Computed values

With HSE06 on r2SCAN geometries, we obtain for an O atom (bonded to 1 In and 2 Ga at 1.85 to 2.10 Å) in amorphous InGaZnO4 (cooled at 3 K/ps) (defect-free, quenched sample 5) (remark: such values missed their lab check; a learned potential made the glass) a ¹⁷O quadrupole coupling constant (C_Q) of 3.31 MHz.